First-principles data

Formula & Space group & Case & Method & Remark & Result \\
\hline
bare W(110) & - & Si atom (in SiH; bonded to H, and to 3 W of the surface) of reacted SiH4 (split into SiH3 (on W) and H (on W)), coverage 0.88 per nm² & r2SCAN ΔSCF on r2SCAN+rVV10 geometries & not checked against measurements; other products may be lower & Si 2p3/2 CLS relative to Si coordinated to 4 H in an isolated SiH₄ molecule, with the pre-adsorption surface work function added -2.46 eV; initial-state component of the Si 2p3/2 XPS chemical shift with respect to Si coordinated by 4 H in gaseous SiH₄, after addition of the adsorbate-free substrate's work function 1.31 eV; Si 2p3/2 binding-energy shift due to final-state effects, relative to silicon bonded to 4 hydrogen atoms in gaseous SiH₄, after adding the work function of the surface without adsorbates -3.77 eV \\
a-SiO₂ & - & reaction Si-O + NH3 → Si-NH2 + H-O of one molecule with one Si-O bond, mean of representative bonds, n = 3 & r2SCAN on r2SCAN+rVV10 geometries & barely checked against measurements; a learned potential made the glass; probably about 0.2 eV too low, to judge by coupled cluster on molecules & energy of the activated complex relative to the free gas and the bare glass 1.97 eV \\
Si-substituted anatase TiO₂ (3 Si on Ti sites per 8 formula units) & - & single quasirandom supercell with P2 symmetry at zero stress & GGA-PBEsol & not checked against measurements & lowest non-acoustic phonon frequency at the gamma point (24-atom cell, LO-TO splitting omitted) 82 1/cm; highest zone-centre optical phonon frequency in the 24-atom cell without LO-TO splitting 869 1/cm \\
Li/Ti co-substituted wurtzite AlN with cation-site fractions of 8.33% Li and 16.7% Ti & - & zero stress, single Al₃₆Ti₈Li₄N₄₈ SQS, monodomain state & HSE & not checked against measurements & second-order elastic constant C11 335 GPa; second-order elastic constant C12 134 GPa; second-order elastic constant C13 116 GPa; second-order elastic constant C33 259 GPa; second-order elastic constant C44 105 GPa \\
gas-phase reaction [NiBr2]2 → 2 NiBr2 & - & - & r2SCAN-D4//PBE0-D3(BJ) & not checked against measurements; a ground state's spin is unsure & dissociation enthalpy (T = 298 K) 126.1 kJ/mol \\
3C-SiC & F-43m & N on C's site next to a vacancy of C, 3C polytype, charge 0, spin 1/2, about Cs symmetry, nucleus: Si with 4 C at 1.88 to 1.89 Å, 3.05 Å from the atom with the most spin, mean of 2 alike & DD-PBE0 on HSE06 geometries & - & spin density integrated over the atom's Voronoi cell 0.008 electrons \\
IrCl* + H* → Ir* + HCl* on IrAl(110) (mixed Al/Ir termination) & - & - & RPBE//rev-vdW-DF2 & this method puts whole depositions too far uphill & reaction energy E_rxn, non-interacting separate adsorbates 1.82 eV \\
amorphous In-Ga-Zn oxide (In:Ga:Zn = 3:2:1) & - & Zn atom (neighbours O at 1.94, 2.02, 2.02 and 2.03 Å; nearest metal In at 3.08 Å), defect-free, quenched sample 1 & r2SCAN ΔSCF & not checked against measurements; a learned potential made the glass & ΔE_B(Zn 2p) with respect to the pristine-film Zn average 0.05 eV \\
diamond cubic Si & - & Ir in an interstitial position (Irᵢ), total magnetic moment 0 μB for q = +1 and 1 μB for q = 0 & r²SCAN & the spin is unsure; such values missed their lab check & full width at half maximum of the emission band at 0 K for electron capture at charge +1 0.08 eV \\
aqueous cleavage of the Si-O bond of Si(OH)3-OC2H5 (a cluster model of deposited SiO2) by acid hydrolysis with H3O⁺ & - & extra explicit waters: 3, etchant: 1 M, mechanism: associative & ωB97M-V/SMD//B3LYP-D4 & this method missed its lab check; probably too high, as the hydronium must stay beside the bond & complexation free energy at 25 °C (reactant complex minus separated reactants) 29.9 kJ/mol; Gibbs free energy difference ΔG at 25 °C of transition state 1 (Si-O formation accompanied by H transfer) with respect to the sum of the isolated reactants 66.4 kJ/mol; Gibbs free energy change for forming the intermediate adduct from the separated reactants at 25 °C 55.0 kJ/mol; ΔG_TS2 (Si-O breaking + H transfer, T = 25 °C, relative to the free reactants) 67.6 kJ/mol; G(product complex) − G(separated reactants) at 25 °C 27.8 kJ/mol \\
abstraction IrH(CO)₄(g) + CH₃(g) → Ir(CO)₄(g) + CH₄(g) & - & - & ωB97X-D3(BJ) & - & first product's Hirshfeld charge on iridium -0.04 e; d(C–H) of the new bond in the second product 1.10 Å; MBO(C–H) for the new bond in the second product 1.00; Hirshfeld atomic charge of C in the second reaction product -0.17 e \\
amorphous Ga-Zn-O with Ga:Zn = 1:2 & - & Zn atom (bonded to 4 O; 3.54 Å from the defect) at interstitial H (charge -1; as H on metal; nearest metals Zn at 1.7 Å, Zn at 1.7 Å, Zn at 2.8 Å, Ga at 2.8 Å and Zn at 3.1 Å) & LAK on r2SCAN geometries & such values missed their lab check; a learned potential made the glass; usually not the lowest form at this charge & ⁶⁷Zn NMR quadrupolar coupling parameter C_Q -20.0 MHz \\